{"compound": "ordered IrGa0.5Al0.5", "space_group": "No. 123", "method": "DFT-PBEsol", "C13 [GPa]": 223.2, "C33 [GPa]": 292.3, "C44 [GPa]": 104.8, "Drude ħω_p (rms average over x, y and z) [eV]": 4.701, "intraband plasma frequency ω_p (E ∥ ab) [eV]": 4.850, "bare c-axis plasma frequency ω_p,c [eV]": 4.388}
{"compound": "YLaO3", "space_group": "No. 156", "system": "(1,1) superlattice", "method": "DFT (LDA)", "mean atomic volume [A^3/atom]": 14}